Computed values

SnSi5Ge6 [P3m1], -3% biaxial strain in the (0001) plane | PET-OMat-S (machine-learned potential) | volume 22.0 Å³ per atom